DFT results

crystal; case; theory; remark; initial-state Hf 4f BE shift vs. pristine bulk (one atom, 3.1 Å from defect center) [eV]; initial-state Hf 4f BE shift vs. pristine bulk (one atom, 3.9 Å from defect center) [eV]; initial-state Hf 4f BE shift vs. pristine bulk (one atom, 5.3 Å from defect center) [eV]
monoclinic HfO2; hafnium-site aluminum paired with hafnium-site silicon, net charge -1 e; r²SCAN; such values missed their lab check, which had only other elements; 0.05; -0.31; -0.45